Simulation summary

We ran HSE on the (010) In2Ga3AsSb4 surface (Imm2) (6.6-Å-thick slab) and found that its E_vac − E_VBM is 4.78 eV.
We ran HSEsol on the (110) MgSnBi2 surface (I-42d) (9.5-Å-thick slab) and found that its E_vac − E_VBM is 4.74 eV.
We ran rVV10 on a nanosheet of HfZrS4 (C2/c) (2 monolayers) and found that its E_vac − E_VBM is 6.55 eV.
When the (010) Ge3Si surface (Pmc21) (H-terminated 13.7 Å slab) is calculated with rMS-RPBEl, the E_vac − E_VBM is 4.26 eV.